First-principles data

- an extra N atom in amorphous Ta4N5, in one cell, at the most stable site, with nearby atoms Ta 2.11, Ta 2.15, Ta 2.17, Ta 2.19, Ta 2.32 Å away, without zero-point energy: RPBE on rescaled r2SCAN geometries (remark: not checked against measurements; the glass itself settled at a site, which makes this unsure; a most stable site has a host atom moved to another place, and a lower one may have been missed; a learned potential made the glass) solution energy per atom at the most stable site relative to N2 gas -1.15 eV
- an isolated pair of neutral In atoms, lowest electronic state found, spin-unrestricted: scalar-relativistic r2SCAN total spin squared ⟨S²⟩ at an interatomic distance of 0.8 Å 0.00, total spin squared ⟨S²⟩ at an interatomic distance of 0.9 Å 0.00, total spin squared ⟨S²⟩ at an interatomic distance of 1 Å 0.00, total spin squared ⟨S²⟩ at an interatomic distance of 1.1 Å 1.02, total spin squared ⟨S²⟩ at an interatomic distance of 1.2 Å 2.01, total spin squared ⟨S²⟩ at an interatomic distance of 1.3 Å 2.01
- splitting of W(CO)6* into W(CO)5* and CO* on the tetragonal WSi2(112) surface with silicon as the outermost layer: harmonic transition-state theory on optB88-vdW//rev-vdW-DF2 (remark: the same calculation in rev-vdW-DF2 missed its lab check on barriers; the barrier may be far too high, as the path may not begin at the reactant's lowest pose) log10 k_fwd (s⁻¹) at 200 °C 8.0, log10 k_fwd (s⁻¹) at 300 °C 8.6, log10 k_fwd (s⁻¹) at 400 °C 9.1, lg(k_rev/s⁻¹) at 300 °C, site-normalised, unit coverages 6.3, log10 of the probability of reaction per surface impingement from the gas at 300 °C -2.7
- bare Ru(0001), reaction [C4H10O3P]H* + RuCp2 → [C4H10O3P]Ru(C5H5)* + CpH (RuCp2 = bis(cyclopentadienyl)ruthenium) at a full inhibitor layer of butylphosphonic acid (bound by BuPO3H2 → PC4H10O3* + ½ H2; 5.7 per nm²), 1.57 nm² cell, gas at 10 Pa: transition-state theory on rev-vdW-DF2//r2SCAN+rVV10 (remark: not checked against measurements; from a constrained structure, not a true saddle; the final products' energy is unknown; the reference layer relaxed to a lower form; with estimated vibrations) log10(r_net / s⁻¹) per site at 150 °C, competing reactions neglected -87.0, log10(r_net / s⁻¹) per site at 250 °C, competing reactions neglected -70.4, log10(r_net / s⁻¹) per site at 350 °C, competing reactions neglected -59.1
- atomic I adsorbed on Al/Ni-terminated NiAl(110): detailed balance with unit sticking on r2SCAN+rVV10//rev-vdW-DF2 (remark: the same calculation in rev-vdW-DF2 missed its lab check on binding energies) log10 k_des (s⁻¹) at 200 °C -16.5, log10 k_des (s⁻¹) at 300 °C -11.2, log10 k_des (s⁻¹) at 400 °C -7.5
- gas-phase ion-pair formation e⁻ + SiH(NEt2) → SiH⁻ + NEt2⁺ (rearranged) + e⁻: r2SCAN-D4//ωB97X-D3(BJ) (remark: not checked against measurements) thermochemical threshold at 0 K 7.60 eV
- amorphous indium gallium zinc oxide with an atomic ratio of In:Ga:Zn = 1:3:6, In atom (bonded to 5 O; 3.58 Å from the defect) at an O vacancy holding one H (charge +1; as H on metal; the missing O was bonded to 1 Ga and 2 Zn; nearest metals Ga at 1.8 Å, Zn at 1.9 Å, Zn at 2.3 Å, Zn at 2.6 Å and Ga at 3.3 Å): HSE06 on r2SCAN geometries (remark: such values missed their lab check, which had only other elements; a learned potential made the glass) ¹¹⁵In nuclear quadrupole coupling constant (C_Q) 216 MHz
- cyclopentadiene adsorbed on Al/Sc-terminated Al3Sc(111): RPBE//rev-vdW-DF2 (remark: the same calculation in rev-vdW-DF2 missed its lab check) chemisorption or physisorption energy (negative if bound) -0.12 eV, formation energy w.r.t. CH4(g) + H2(g) 6.38 eV
- monolayer WS2 on a polar monolayer of CuInP2Se6, 2×2 on 1×1 cells, the polar layer strained to fit, the polar layer's dipole towards WS2, which lies on its side with the Cu: HSE06-D3(BJ) on r2SCAN+rVV10 geometries (remark: not checked against measurements) electrostatic potential difference (top vacuum minus bottom vacuum) 0.369 V
- AlN(0001) with 3/4 ML NH2 and 1/4 ML NH3 on the top-layer Al atoms, reaction NH2* + EtOH → OEt* + NH3 (EtOH = ethanol), lateral cell area 1.00 nm², under 10 Pa of gas: transition-state theory on rev-vdW-DF2//r2SCAN+rVV10 (remark: this method missed its lab check on sticking probabilities; an unconfirmed saddle; the polar slab has an unscreened field; with estimated vibrations) Arrhenius parameter Ea for the rate constant from the adsorbed state at 250 °C 2.88 eV, log10 of the forward rate constant from the adsorbed state (s⁻¹) at 250 °C -14.8, log10 of the reaction probability per surface collision at 250 °C -30.8
- otherwise chlorine-terminated Si(001)-2×1 surface, reaction PCl3(g) → PCl2* + Cl* (dissociative adsorption) at the two atoms of one dimer (bare Si and bare Si), A_cell = 2.36 nm²: rev-vdW-DF2//r2SCAN+rVV10 (remark: r2SCAN+rVV10 missed its lab check on barriers) forward barrier from the adsorbed state -0.05 eV, E(TS) − E(separated reactants) -0.84 eV, reverse activation barrier Ea,r 1.76 eV, overall reaction barrier, taken as the largest uphill energy difference from any earlier to any later state 0.00 eV
- gaseous CrO2: ωB97M-V//PBE0-D3(BJ) ground-state 2S+1 3
- Al–Br bond cleavage in adsorbed AlBr on W(110), leaving Al* and Br*: harmonic transition-state theory on r2SCAN+rVV10//rev-vdW-DF2 (remark: the same calculation in rev-vdW-DF2 missed its lab check on barriers; an earlier saddle may be higher) log10 k_fwd (s⁻¹) at 200 °C 9.5, log10 k_fwd (s⁻¹) at 300 °C 10.0, log10 k_fwd (s⁻¹) at 400 °C 10.3, lg(k_rev/s⁻¹) at 300 °C, site-normalised, unit coverages 6.9, log10 of the probability of reaction per surface impingement from the gas at 300 °C 0.0
- OH-terminated amorphous Al2O3 (7.2 OH nm⁻²), reaction Hf(MeCp)2Me(OMe) → Hf(MeCp)2(OMe)* + Me* (Hf(MeCp)2Me(OMe) = methoxo(methyl)bis(methylcyclopentadienyl)hafnium), lateral cell area 2.22 nm², under 10 Pa of gas: transition-state theory on r2SCAN+rVV10 (remark: this method missed its lab check on sticking probabilities; includes a rearrangement of the surface; one patch of a glass that a learned potential made; the slab has a lower form; with estimated vibrations) log10 of the pre-exponential factor for the reaction from the adsorbed state in s⁻¹ at 250 °C 13.2, log10 of the forward rate constant from the adsorbed state (s⁻¹) at 250 °C 3.2
- gas-phase dissociation HfCl2(OMe)⁺ → HfCl2⁺ + OCH3: ωB97M-V//ωB97X-D3(BJ) (remark: not checked against measurements) dissociation energy (T = 0 K) 5.63 eV
- gas-phase dipolar dissociation e⁻ + SiCl(NH3) → SiCl⁻ + NH3⁺ + e⁻: r2SCAN-D4//ωB97X-D3(BJ) (remark: not checked against measurements) thermochemical threshold at 0 K 9.52 eV